Mo adatom on suspended graphene with a double vacancy in which 4 of the edge carbons are substituted by N, where it lands, in a periodic sheet of 70 atoms / r2SCAN+rVV10 / work function (on the atom's side): 4.06 eV
one Zr atom on free-standing graphene with a 21.8° tilt boundary of pentagons and heptagons, where it lands, in a periodic sheet of 96 atoms / r2SCAN+rVV10 / work function (on the atom's side): 3.80 eV
adlayer of iPr-amd on Si-terminated NiSi2(111), 1.54 nm² cell, iPr-amd: N,N'-diisopropylacetamidinate / rev-vdW-DF2 / work function (0.7 per nm²): 3.63 eV / mean Bader charge per adsorbate (0.7 per nm²): -0.87 e / work function (1.3 per nm²): 3.01 eV / mean Bader charge per adsorbate (1.3 per nm²): -0.92 e / work function (2.0 per nm²): 2.57 eV / mean Bader charge per adsorbate (2.0 per nm²): -0.93 e
TiN(100), starting from the clean surface, with 2.8 N per nm² each exchanged for 3 F, 0.71 nm² cell / rev-vdW-DF2//r2SCAN+rVV10 (remark: a rebuilt layer, which a real surface needn't reach) / work function: 4.04 eV / change in work function from the unmodified surface: 0.85 eV
C2H4* on Si-terminated IrSi(011) (axis setting b < a < c), 1.57 nm² cell / rev-vdW-DF2 / work function (0.6 per nm²): 4.79 eV / mean Bader charge per adsorbate (0.6 per nm²): -0.71 e / work function (4.4 per nm²): 4.24 eV / mean Bader charge per adsorbate (4.4 per nm²): -0.75 e / work function (5.1 per nm²): 4.17 eV / mean Bader charge per adsorbate (5.1 per nm²): -0.76 e
N(CH3)2 adsorbed on Mo(111), 1.2 nm² cell / rev-vdW-DF2 / work function (3.3 per nm²): 3.02 eV / mean Bader charge per adsorbate (3.3 per nm²): -0.62 e / work function (4.2 per nm²): 2.96 eV / mean Bader charge per adsorbate (4.2 per nm²): -0.59 e / work function (5.0 per nm²): 2.89 eV / mean Bader charge per adsorbate (5.0 per nm²): -0.59 e
pseudomorphic iridium on rhenium (0001), 1 monolayer / r2SCAN+rVV10 / work function: 4.96 eV / shortest distance from the first layer to substrate Re: 2.63 Å / Bader charge per atom of the first layer: -0.32 e / magnitude of the top layer's Hirshfeld spin moment per atom: 0.00 μB / top layer's d-band centre relative to the Fermi level: -2.44 eV
an adlayer of AlCl on Ru(0001), 1.02 nm² cell / rev-vdW-DF2 / work function (1.0 per nm²): 5.63 eV / mean Bader charge per adsorbate (1.0 per nm²): 0.92 e / work function (7.9 per nm²): 5.26 eV / mean Bader charge per adsorbate (7.9 per nm²): 0.98 e / work function (8.8 per nm²): 5.33 eV / mean Bader charge per adsorbate (8.8 per nm²): 0.98 e
SiF adsorbed on W(110), 1.14 nm² cell / rev-vdW-DF2 (remark: the program warned about an electronic state) / work function (13.2 per nm²): 6.44 eV / mean Bader charge per adsorbate (13.2 per nm²): -0.09 e
TiSi2 (space group Cmcm, No. 63), unsupported Ø 0.55 nm nanowire with [100] axial orientation, made, 6 atoms per repeat, as Ti2Si4 / r2SCAN (remark: this method missed its lab check on elements' work functions; magnetic here, unlike the bulk, perhaps spuriously) / work function: 3.77 eV
Nb (space group Im-3m), free-standing 3.05 nm thick (110) film, 13 atomic layers / r2SCAN (remark: this method missed its lab check on elements' work functions) / work function: 4.57 eV
F-covered Al(110) at a coverage of 4.4 F atoms/nm², starting from the clean surface, 0.90 nm² cell / rev-vdW-DF2//r2SCAN+rVV10 (remark: a rebuilt layer, which a real surface needn't reach; r2SCAN+rVV10 missed its lab check on level shifts) / work function: 5.04 eV / change in work function from the unmodified surface: 0.78 eV